Crystal, Case, Theory, Maximum F-Ti-N angle [degrees]
gaseous TiF4(NHMe2)⁻, "doublet, anion of: (dimethylamine)tetrafluorotitanium", ωB97X-D3(BJ), 176